DFT results

| Compound | Space group | Case | Method | Remark | Energy difference ΔE with respect to the P2/m ordered configuration [meV/atom] |
|---|---|---|---|---|---|
| ZrSnPt2Se8 | C2/m | - | PET-OMat-S (machine-learned potential) | doubtful: it includes the strain energy of another functional's geometry | -20.06 |
| MnFe2SiGe | Pm | - | HSEsol | doubtful: it includes the strain energy of another functional's geometry | -0.720 |
| KRb2Ag3O6 | C2/m | C2/m order with 33% unlike pairs | DFT (r2SCAN) | - | 0.576 |
| Y4GeBiSe2 | Cmmm | - | GAM | doubtful: it includes the strain energy of another functional's geometry | -28.64 |
| SrMgSn2Se4 | Imma | Imma order with 62% unlike pairs | mBEEF | doubtful: it includes the strain energy of another functional's geometry | -28.59 |
| Ca2AgSbS4 | Cmmm | - | DFT (PBEsol) | - | -74.87 |
| Ga2SeS | R3m | R3m order with 33% unlike pairs | MS-B86bl | doubtful: it includes the strain energy of another functional's geometry | 4.960 |
| ZrPtS4 | P2/c | - | rVV10 | doubtful: it relaxed to a cell whose proportions differ from the given one's by over 8% | -10.93 |
| Ca2LaInS4 | Cmmm | - | DFT (r2SCAN) | - | -11.83 |
| TiV2CrN4 | Imma | Imma order with 62% unlike pairs | SOGGA | doubtful: it includes the strain energy of another functional's geometry | -17.73 |
| Cd2HfZrN4 | Cmmm | - | DFT-LDA | doubtful: it includes the strain energy of another functional's geometry | 190.5 |
| Ba2SrCaS4 | P-1 | - | DFT-LDA | doubtful: it includes the strain energy of another functional's geometry | 23.19 |
| Sc5Ga3N8 | Cmm2 | - | vdW-DF-cx | doubtful: it includes the strain energy of another functional's geometry | -1.428 |
| Li2CdPbO4 | Imma | Imma order with 46% unlike pairs | DFT (r2SCAN) | - | 9.295 |
| InSbSe4 | P2/c | - | r2SCAN+D3(BJ) | doubtful: it includes the strain energy of another functional's geometry | -13.50 |
| BaSrCaPbSe4 | P1 | - | B1WC | doubtful: it includes the strain energy of another functional's geometry | -6.831 |
| YScTl2Se4 | P1 | - | SOGGA11 | doubtful: it includes the strain energy of another functional's geometry | -1.782 |
| Ba4GeTeIBr | Imma | Imma order with 100% unlike pairs | hybrid DFT (HSE06) | - | 4.598 |
| Y4AsSb2Se | Imma | Imma order with 62% unlike pairs | HISS | doubtful: it includes the strain energy of another functional's geometry | 20.85 |
| La4Ge2SSe | Imma | Imma order with 46% unlike pairs | DFT (PBEsol) | - | -0.262 |
| HfZr2PtSe8 | P1 | - | mBEEF | doubtful: it includes the strain energy of another functional's geometry | 8.355 |
| NbZrW2C4 | P-1 | - | r2SCAN+rVV10+SOC | doubtful: it includes the strain energy of another functional's geometry | 25.43 |
| ScZr2NbC4 | P-1 | - | MS1 | doubtful: it includes the strain energy of another functional's geometry | -5.100 |
| PbSn2HgTe4 | Cmmm | - | DFT-LDA | doubtful: it includes the strain energy of another functional's geometry | -9.037 |
| Ni2GaSnAl | Cm | - | optB88-vdW | doubtful: it includes the strain energy of another functional's geometry | -12.04 |
| Ba2SrCdTe4 | Cmmm | - | DFT (r2SCAN) | - | 44.33 |
| MgPbSn2Te4 | Imma | Imma order with 62% unlike pairs | DFT (PBEsol) | - | 1.556 |
| HfTiTe4 | C2/m | - | DFT (r2SCAN) | doubtful: it includes the strain energy of another functional's geometry | -1.175 |
| Cs2CaSnO4 | P-1 | P-1 order | HSE12s | doubtful: it includes the strain energy of another functional's geometry | -18.48 |
| SbTeSe4 | C2 | - | optPBE-vdW | doubtful: it includes the strain energy of another functional's geometry | -0.026 |
| Mg2ZrTaN4 | Imma | Imma order with 62% unlike pairs | DFT-LDA | doubtful: it includes the strain energy of another functional's geometry | 13.94 |
| LiNaBi2Te4 | Imma | Imma order with 46% unlike pairs | DFT-LDA | doubtful: it includes the strain energy of another functional's geometry | -0.453 |